{"formula": "TiMo3Ga2C2", "sg": "P3m1", "xc": "r2SCAN+SOC", "formation energy [eV/atom]": -0.38}
{"formula": "ordered InP0.25As0.5Sb0.25", "sg": "R3m", "xc": "DFT-LDA", "formation energy [eV/atom]": -0.14}
{"formula": "MgSc2GeO6", "sg": "R3", "xc": "r2SCAN+D3(BJ)-ATM", "remark": "doubtful: it includes the strain energy of another functional's geometry", "formation energy [eV/atom]": -3.09}
{"formula": "HfZr2Pt3Ga3", "sg": "Amm2", "xc": "r²SCAN", "formation energy [eV/atom]": -1.06}